DFT results

PBEsol gives LuSc2CuO6 (space group P-1, triclinic) a formation enthalpy of -2.8 eV per atom. MS0 gives an isolated sheet of Hf2TiSe4Te2 (space group C2/m, monoclinic) (1L nanosheet) (remark: doubtful: it includes the strain energy of another functional's geometry) a formation enthalpy of -1.1 eV per atom. r²SCAN+SOC gives LaY2ScIn4 (space group R-3m, rhombohedral) (remark: doubtful: it includes the strain energy of another functional's geometry) a formation enthalpy of -0.6 eV per atom. r²SCAN+rVV10 gives an isolated sheet of Sn2ZrF8 (space group C2/m, monoclinic) (1L nanosheet) (remark: doubtful: it includes the strain energy of another functional's geometry) a formation enthalpy of -3.1 eV per atom. HSE06 predicts that MnPt2Sn4 (space group R-3m, rhombohedral) (remark: doubtful: it includes the strain energy of another functional's geometry) has a formation enthalpy of -0.5 eV per atom. MS1 gives FrMnBr3 (space group P6_3/mmc, hexagonal) (remark: not the ground state; doubtful: it includes the strain energy of another functional's geometry) a formation enthalpy of -1.5 eV per atom. rev-vdW-DF2 gives Al2SeS2 (space group Cc, monoclinic) (remark: doubtful: it includes the strain energy of another functional's geometry) a formation enthalpy of -1.1 eV per atom. PET-OMat-S (machine-learned potential) predicts that ZrNiIr (space group Imma) has a formation enthalpy of -0.6 eV per atom.